Formula, Space group, System, Functional, Result
KCa4P2I3, R-3m, Te on I's site, "the study of a defect (r2SCAN, against HSE06's band edges, with one trapped carrier's self-interaction removed)", ΔHf of the defect at EF = E_VBM + Eg/2 in its most favorable growth limit 0.14 eV
SnNbS3, P-1, -, r2SCAN+rVV10, shear modulus μ 19 GPa; Young's modulus E 49 GPa
(11-2) Y₅Ta₂O₁₂ surface, C2/m, -, r2SCAN+rVV10, VBM depth below vacuum 3.0 eV
LiCu₃BeSi₂SeS₆, Cc, -, HSE06, volume 18 Å³ per atom
KSc₂Zr₂C₃Cl₂, R-3m, -, r2SCAN+rVV10, volume 16 Å³ per atom
Rb₂CaHgF₆, R3, -, r²SCAN, self-trapping energy of the electron polaron 1.49 eV; self-trapped electron level depth 3.57 eV; electron self-trapping energy at a metal or metalloid site 1.49 eV
Li₂HgSiSe₄, P2₁, -, r2SCAN+rVV10, ΔEf -0.8 eV per atom
LaOBr, I4/mmm, (001) surface, r²SCAN, VBM depth below vacuum 7.5 eV
AgAu₂, P-3m1, -, r²SCAN, theoretical density 15.93 g/cm³; formation energy ΔEcp relative to the most competing phases 20 meV per atom; cohesive energy per atom 3.26 eV per atom; N(EF) 0.26 per eV per atom
LaAgTa₂O₇, P4₁22, -, r²SCAN, ΔEf -2.9 eV per atom
CdGaF₅, C2/c, -, HSEsol, volume 13 Å³ per atom
SrV₂O(PO₄)₂, Pnma, -, r2SCAN+U, theoretical density 3.73 g/cm³; formation energy ΔEcp relative to the most competing phases -14 meV per atom
Sc₇In₃S₁₂, P2₁/m, -, r2SCAN+rVV10, calculated Eg 1.2 eV
(010) AlCrS₃ surface, Cmc2₁, -, r2SCAN+rVV10, surface energy 0.1 J/m^2
Sr₂ZnO₃, Imm2, -, r²SCAN, calculated Eg 1.6 eV
NaRh2O4, Pmmn, -, r²SCAN, calculated Eg 0.0 eV